First-principles data

wurtzite gallium nitride, Li substituting for Ga next to a H interstitial defect, charge -1, C3v symmetry, local vibrational mode: the 4th highest of 6, mostly of atoms other than the defect's H and Li, in a phonon gap | r2SCAN (remark: its lab check passed, but had no case like this) | harmonic vibrational wavenumber: 489 cm^-1 | harmonic wavenumber with deuterium substituted for the hydrogen atom of the defect: 481 cm^-1 | harmonic frequency with ⁶Li replacing ⁷Li at the defect's Li site: 492 cm^-1 | harmonic LVM frequency for ¹⁵N instead of ¹⁴N at one nitrogen located 1.01 Å from the defect hydrogen: 480 cm^-1
rutile TiO2 with 1 Lu_Ti and 1 H_i per 8-f.u. cell, minimum-energy configuration among those examined, no residual stress, sp. gr. P1, rutile parent-cell axes (a ≤ b) | LDA (remark: the same calculation in PBEsol on the r2SCAN+rVV10 structure missed its lab check) | ε∞ along a: 6.47 | optical dielectric constant along the b axis: 6.55 | cc component of the high-frequency dielectric tensor ε∞: 7.32
the gas-phase dissociative electron attachment e⁻ + iPr-fmd → (CH3)2CHNCNCH(CH3)2 + H⁻, parent molecule: the neutral radical of the N,N'-diisopropylformamidinato ligand | ωB97M-V//ωB97X-D3(BJ) (remark: not checked against measurements) | thermochemical reaction threshold ΔE(0 K): 0.69 eV
alpha-alumina in R-3c, No. 167, Au interstitial defect, spin magnetic moments of 0 and 1 μB in charge states +5 and +4, respectively | HISS (remark: the same atoms are lower as another defect; one charge is never the lowest (negative U); an unsure charge correction; this method missed its lab check) | (4+/5+) charge transition level above the VBM: 0.71 eV | (4+/5+) charge transition level below the CBM: 8.74 eV
amorphous In-Zn-O with In:Zn = 1:5, Zn atom (bonded to 3 O; to 4 O without the defect; 3.21 Å from the defect) at interstitial H (charge -1; as a hydroxyl; nearest metals Zn at 2.4 Å, Zn at 2.5 Å, Zn at 2.5 Å, Zn at 2.6 Å and Zn at 2.7 Å) | LAK on r2SCAN geometries (remark: such values missed their lab check; a learned potential made the glass; metals trap two of the electrons, and in HSE06 such forms are almost never as stable as charge +1; includes a lasting rearrangement of the glass) | ⁶⁷Zn quadrupole coupling constant (C_Q): 9.1 MHz
HCP Os(0001)–FCC Rh(111) contact, stack given from the bottom up, maximum strain 0.9%, parallel close-packed rows | PBEsol + SOC + Landauer transport (remark: the same calculation in r2SCAN missed its lab check; an idealized interface) | specific resistance: 0.465 fΩ m² | R̄ (incident from bottom Os): 32.6 % | average probability that an electron coming from the upper Rh is reflected: 55.6 % | area-normalised Landauer conductance, G/A: 0.9468 ×10¹⁵ S/m²
gas-phase dissociative electron attachment e⁻ + Si2H5(NiPr2) → SiH3SiH2NCH(CH3)2 + iPr⁻, parent molecule: (diisopropylamino)disilane | CCSD(T)//ωB97X-D3(BJ) (remark: not checked against measurements) | thermochemical reaction threshold ΔE(0 K): 3.72 eV
gas-phase reaction Al(CH3CH(CH2)CH3)Cl2 → Al(CH3CHCH2)Cl2 + CH3 | optB88-vdW//PBE0-D3(BJ) (remark: not checked against measurements) | ΔH_rxn at 298 K: 308.1 kJ mol⁻¹
the reaction Ru(dmbd)(CO)2* → Ru(dmbd)(CO)* + CO* on Ru(0001), dmbd: 2,3-dimethylbutadiene | harmonic transition-state theory on rev-vdW-DF2 (remark: this method missed its lab check on barriers) | log10 of the forward rate constant in s⁻¹ at 200 °C: 9.2 | log10 of the forward rate constant in s⁻¹ at 300 °C: 10.1 | log10 of the forward rate constant in s⁻¹ at 400 °C: 10.7 | log₁₀(k_−1/s⁻¹), reverse step, per site with θ = 1 for each reacting adsorbate, T = 300 °C: 7.7
atomic O adsorbed on dried amorphous SiO2, with strained, exposed Si and 1.4 free OH per nm², adsorbate density 0.69 nm^-2 | r2SCAN+rVV10 (remark: this method missed its lab check; one small patch, and a learned potential made the glass; the surface is metastable, as it has a lower form; a bond of the surface opens) | Ead (negative values indicate attraction to the surface): -2.49 eV | adsorption energy relative to ½ O2: 0.34 eV
Si(110) slab with H atoms on the remaining surface sites, band of the Si-H stretch of SiH2 bonded to Ge and Si (2 modes per cell) at the reacting site after the step Si2H6(g) → Si2H5* + H* (at two bonded surface atoms (bare Ge and bare Ge)), cell area 1.3 nm² | PBEsol (remark: the product may have lower forms) | intensity-weighted mean harmonic frequency: 2104 cm^-1
gas-phase dissociative ionization e⁻ + InMe(O2CH) → In(O2CH)⁺ + CH3 + 2 e⁻ | PBE0-D3(BJ)//ωB97X-D3(BJ) (remark: not checked against measurements) | thermochemical reaction threshold ΔE(0 K): 9.74 eV
gas-phase dissociation YCl2(OiPr)⁺ → YCl(OiPr)⁺ + Cl | ωB97M-V//ωB97X-D3(BJ) (remark: not checked against measurements) | energy of dissociation at 0 K: 1.80 eV
wurtzite-structure Zn0.67Mg0.33O with 12.5% cation-site occupancy by yttrium and 6.25% charge-compensating metal-site vacancies, σ = 0, single SQS configuration, Zn23Mg16Y6O48 | r2SCAN+rVV10 | effective coordination number of Zn: 4.0 | mean bond length of zinc atoms: 1.970 Å | effective coordination number of Mg: 4.3 | mean bond length of magnesium atoms: 1.994 Å | effective coordination number of Y: 4.4 | mean bond length of yttrium atoms: 2.194 Å
gas-phase DEA reaction SiH2(NSi2H6) + e⁻ → SiH(NSi2H6)⁻ + H | B2GP-PLYP-D3(BJ)//ωB97X-D3(BJ) (remark: not checked against measurements) | thermochemical reaction threshold ΔE(0 K): 1.58 eV
the reaction CH3C(O)2CHC(CH3)O* → acac* + O* on Rh(111), acac: acetylacetonate | r2SCAN+rVV10//rev-vdW-DF2 (remark: the same calculation in rev-vdW-DF2 missed its lab check; the slab's lower magnetic state isn't used) | activation energy from the adsorbed reactant: 0.10 eV
amorphous In-Ga-Zn oxide (In:Ga:Zn = 1:1:2), O atom (of those within 4 Å) whose 1s level changes most at an O vacancy holding one H (charge +1) | r2SCAN ΔSCF (remark: not checked against measurements; a learned potential made the glass; some sites include a lasting rearrangement of the glass) | 1σ width of the O 1s core-level shift (CLS) distribution for 17 sites: 0.43 eV
amorphous Ga-Zn-O with Ga:Zn = 2:1, Ga atom (neighbours O at 1.81, 1.82 and 1.84 Å; nearest metal Ga at 2.75 Å; 2.63 Å from the defect) at an O vacancy (charge +1; the missing O was bonded to 3 Ga; nearest metals Ga at 1.5 Å, Ga at 2.2 Å, Ga at 2.6 Å, Zn at 3.3 Å and Ga at 3.3 Å) | HSE06 on r2SCAN geometries (remark: a learned potential made the glass; this form is never the stable one in HSE06) | site-projected s spin magnetisation (PAW sphere): 0.047 electrons | p-electron spin moment of the atom within its PAW sphere: 0.086 electrons | d-orbital spin population in the atom's PAW sphere: 0.018 electrons
Mo(HCl)(NH)Cl2 on β-Mo2N(001) with both Mo and N atoms in the terminating layer | RPBE//rev-vdW-DF2 (remark: the same calculation in rev-vdW-DF2 missed its lab check; some starts fell apart, so it may be short-lived) | E_form using solid Mo and HCl, NH3 and H2 gases as references: -1.80 eV
aqueous oxidation of the Si-Si bond of Si(OH)-Si at a corner of a ten-atom cage cut from silicon and capped with H, as on a (111) face (a cluster model of silicon) by HO2⁻, 3 additional explicit water molecules, 1 M etchant, stepwise oxidation | ωB97M-V/SMD//B3LYP-D4 (remark: this method missed its lab check) | gas-phase electronic energy term in the Gibbs free energy barrier ΔG‡ at 25 °C: 39.5 kJ mol⁻¹ | continuum solvation term of the activation Gibbs energy ΔG‡ at 25 °C: -5.6 kJ mol⁻¹ | ZPE contribution to ΔG‡ at 25 °C: -2.9 kJ mol⁻¹ | ΔH‡_thermal (25 °C, excl. ZPE): -2.1 kJ mol⁻¹ | entropy term (-TΔS) of the free energy barrier at 25 °C: 7.1 kJ mol⁻¹
wz-GaN:Be,Sn with 12.5% Be and 12.5% Sn as percentages of all cation sites, zero pressure, one Ga36Be6Sn6N48 SQS, single-domain state | HSE06 (remark: the same calculation in r2SCAN+rVV10 missed its lab check) | piezoelectric modulus d33: 3.2 pm/V | piezoelectric modulus d31: -1.5 pm/V | piezoelectric modulus d15: -2.8 pm/V | piezoelectric strain coefficient d33,f of a laterally clamped film, along c: 2.36 pm/V
wurtzite GaN with Sc on 33.3% of the cation sites, (0001) film at -3% biaxial strain, one quasi-random Ga32Sc16N48 cell, lowest unconstrained path found for polarization reversal in 48 formula units | HSE06 on r2SCAN+rVV10 geometries (remark: not checked against measurements) | activation barrier for ferroelectric switching: 81.6 meV per formula unit
In-Ga-Zn oxide (amorphous, 5:1:3 metal atomic ratio), O atom (bonded to 4 In; 3.51 Å from the defect) at interstitial H (charge -1; as a hydroxyl; nearest metals Ga at 2.4 Å, In at 2.4 Å, In at 2.7 Å, Ga at 2.9 Å and In at 2.9 Å) | HSE06 on r2SCAN geometries (remark: such values missed their lab check; a learned potential made the glass; the structure isn't a minimum in HSE06; metals trap two of the electrons, and in HSE06 such forms are almost never as stable as charge +1; includes a lasting rearrangement of the glass) | ¹⁷O NMR quadrupolar coupling parameter C_Q: 2.85 MHz
Cl_Co in CoAl(110) (Al/Co-terminated, site depth 2.1 Å), chlorine relaxes away from the ideal site | BEEF-vdW on rescaled rev-vdW-DF2 geometries (remark: the same calculation in rev-vdW-DF2 missed its lab check on pure metals) | substitutional defect formation energy E_f (Cl source: gaseous HCl − ½ H2, Co sink: ferromagnetic solid Co): 3.97 eV | E_seg (vs. equivalent site 4.1 Å deep, negative when this site is preferred): -1.23 eV